First-principles data

Sn<sub>4</sub>Pb (I4/m); HSEsol (remark: doubtful); density of states within about 0.4 eV of the Fermi level: 0.400 states/eV per atom
Ga<sub>2</sub>AsP (P-4m2), m/n superlattice, m = 3, n = 3; r²SCAN; volume: 21.5 Å³ per atom
CaZrTeO<sub>6</sub> (P312); optPBE-vdW (remark: doubtful); hole mass (harmonic mean over directions): 5.594 m_e
CaPd2AsP3 (Imm2); BEEF-vdW; calculated band gap: 0.00 eV
Ba<sub>2</sub>ZrPdO<sub>6</sub> (Fm-3m); rSCAN; energy of formation: -2.67 eV per atom
Ba<sub>3</sub>SrC<sub>8</sub> (C2); HSE06; lowest optical phonon at the zone centre (negative if imaginary): 46.32 cm⁻¹
Ta2FeCoPt4 (Cmmm); vdW-DF-cx; net moment: 0.42 μB per atom
CrB-type scandium monosilicide, under uniaxial strain of -3% in the [010] direction, other dimensions fixed; HSE06; lowest optical phonon at the zone centre (negative if imaginary): 203.9 cm⁻¹
IrPt<sub>3</sub>Rh<sub>4</sub> (R-3m); LDA; density of states within about 0.2 eV of the Fermi level: 1.462 states/eV per atom
NiMn (R-3m); PBEsol; lowest optical phonon at the zone centre (negative if imaginary): 116.8 cm⁻¹
InSiTe<sub>3</sub> (P-31m), -2.4% [1-100] uniaxial strain; vdW-DF2; volume: 35.5 Å³ per atom
LuCo2Ge2 (I4/mmm), -3% uniaxial strain along [001]; PBEsol; calculated band gap: 0.00 eV
Rb<sub>2</sub>Li<sub>2</sub>PtO<sub>4</sub> (C2/m); HISS; calculated smallest direct gap: 3.996 eV
ScCu<sub>4</sub>Zn (F-43m); r²SCAN; volume: 13.6 Å³ per atom
YRhAuCd (Pmmm); MACE-MPA-0 (machine-learned potential) (remark: without LO-TO splitting); top optical phonon: 164 cm⁻¹
ScHfZr<sub>2</sub>N (P4/mmm); PBEsol; bulk modulus: 136 GPa